First-principles data

Task: estimate the r2SCAN result for Cd incorporated on the Ga sublattice (CdGa) (site 1 of 3) in Mg2CuGa8 in Cmmm (1/24 substitution).
Answer: ΔE_sub 0.1 eV

Task: estimate the PBEsol result for Ge incorporated on the Co sublattice (GeCo) (next to 3 B) in Co23B6 in Fm-3m (1/23 substitution).
Answer: ΔE_sub 0.8 eV

Task: estimate the PET-OMat-S (machine-learned potential) result for Ir incorporated on the Ti sublattice (IrTi) in NiAs-type TiSe (1/18 substitution).
Answer: ΔE_sub 2.9 eV

Task: estimate the HSE06 result for Sb incorporated on the Sn sublattice (SbSn) in AgSn2Bi in P21/m (1/12 substitution).
Answer: ΔE_sub 0.0 eV

Q: What does PET-OMat-S (machine-learned potential) give for Re at a substitutional site (ReTa) in bcc Ta (1/32 substitution)?
A: The ΔE_sub is -0.9 eV.

Q: What does HSE06 give for Ge substituting for P in CsVP2S7 in C2 (1 in 6)?
A: The ΔE_sub is 0.7 eV.

Q: What does BEEF-vdW give for Zr incorporated on the Ag sublattice (ZrAg) in L12 Pt3Ag in Pm-3m (1/8 substitution) (remark: doubtful: it includes the strain energy of another functional's geometry)?
A: The ΔE_sub is -4.4 eV.

Task: estimate the r2SCAN+SOC result for Bi incorporated on the W sublattice (BiW) in Nb4WC2N3 in P-6m2 (1/4 substitution).
Answer: ΔE_sub 6.8 eV

Task: estimate the r2SCAN result for Ca incorporated on the Sm sublattice (CaSm) in SmAu2Si2 in I4/mmm (1/5 substitution).
Answer: ΔE_sub 0.5 eV

Q: What does LDA give for In incorporated on the Sn sublattice (InSn) in Mg9GaSn2 in P4/mmm (1/8 substitution) (remark: doubtful: it includes the strain energy of another functional's geometry)?
A: The ΔE_sub is 0.3 eV.

Task: estimate the PBEsol result for Si incorporated on the Al sublattice (SiAl) (4-fold site) in RuPtAl4 in R-3m (1/16 substitution).
Answer: ΔE_sub 0.1 eV

Q: What does mBEEF give for Sb incorporated on the Bi sublattice (SbBi) in Bi6TeO12 in R-3 (1/12 substitution) (remark: doubtful: it includes the strain energy of another functional's geometry)?
A: The ΔE_sub is -0.3 eV.

Q: What does LDA give for P incorporated on the O sublattice (PO) (site 3 of 4) in hexagonal YGaO3 in P63cm (1/18 substitution) (remark: doubtful: it includes the strain energy of another functional's geometry)?
A: The ΔE_sub is 7.9 eV.

Task: estimate the r2SCAN+D3(BJ) result for Cd substituting for Ge in chalcopyrite ZnGeP2 in I-42d (1 in 8).
Answer: ΔE_sub 1.7 eV

Q: What does r2SCAN give for In substituting for Sn in YRh2Sn in P63/mmc (1 in 8)?
A: The ΔE_sub is 0.5 eV.

Task: estimate the PET-OMat-S (machine-learned potential) result for Ga substituting for Sn in Cu10Sn3 in P63/m (1 in 6).
Answer: ΔE_sub -0.2 eV

Q: What does MACE-MPA-0 (machine-learned potential) give for Lu incorporated on the Ba sublattice (LuBa) (site 2 of 2) in six-layer hexagonal BaRuO3 (1/6 substitution)?
A: The ΔE_sub is -0.9 eV.

Task: estimate the optPBE-vdW result for Co substituting for Pd in BaCa3Pd in I4mm (1 in 5) (remark: doubtful: it includes the strain energy of another functional's geometry).
Answer: ΔE_sub 2.0 eV

Q: What does PBEsol give for Nb substituting for Mo (site 2 of 3) in TiMo3Ga2C2 in P3m1 (1 in 12)?
A: The ΔE_sub is -0.8 eV.

Q: What does PET-OMAD-S (machine-learned potential) give for Hg incorporated on the Ga sublattice (HgGa) (next to 1 Ga and 3 Ir) in Sc3IrGa3 in C2/m (1/18 substitution) (remark: doubtful: it relaxed to a cell whose proportions differ from the given one's by over 8%)?
A: The ΔE_sub is 1.0 eV.

Task: estimate the r2SCAN result for Ga incorporated on the Sn sublattice (GaSn) in AuAgSn4 in C2/m (1/16 substitution).
Answer: ΔE_sub -0.1 eV

Q: What does r2SCAN give for K substituting for La (3-fold site) in La7Pt2Te2 in Imm2 (1 in 21)?
A: The ΔE_sub is 1.1 eV.

Task: estimate the HSE06 result for Ga substituting for In (site 2 of 3) in Pt3In2 in P63/mmc (1 in 16).
Answer: ΔE_sub -0.1 eV

Task: estimate the PBEsol result for Ag incorporated on the Au sublattice (AgAu) in CaMg2Au2 in P2/m (1/12 substitution).
Answer: ΔE_sub 0.8 eV